rhombohedral Zr5Cd4SnB8 [R3m]
functional: r²SCAN
formation energy per atom: -0.73 eV per atom